Calculated properties

With transition-state theory on rev-vdW-DF2//r²SCAN+rVV10, we obtain for the reaction MoOF3* + H2 → MoHOF2* + HF on amorphous HfO2 with 6.7 OH nm⁻² after the reaction O-H* + MoOF4 → O-MoOF3* + HF (surface cell area 1.19 nm², p = 10 Pa) (remark: not checked against measurements; one patch of a glass that a learned potential made; the precursor's own reaction is doubtful; with estimated vibrations) an E_a for desorption of the gaseous product (Arrhenius, 250 °C) of 0.43 eV and a base-10 logarithm of the product desorption rate constant in s⁻¹ at 250 °C of 12.0.

Calculations on the reaction Ru(dmpd)* + H2 → RuH* + Hdmpd on methylated amorphous SiO2 (a model of SiOCH), with 2.8 Si-CH3 and 1.4 OH per nm², carrying the product of O-H* + Ru(dmpd)2 → O-Ru(dmpd)* + Hdmpd (surface cell area 1.45 nm², p = 10 Pa) with transition-state theory on ωB97M-V//r²SCAN+rVV10 (remark: not checked against measurements; one patch of a glass that a learned potential made; the precursor's own reaction is doubtful; the slab may have a lower form) yield an E_a for desorption of the gaseous product (Arrhenius, 250 °C) of 3.00 eV and a base-10 logarithm of the product desorption rate constant in s⁻¹ at 250 °C of -8.0.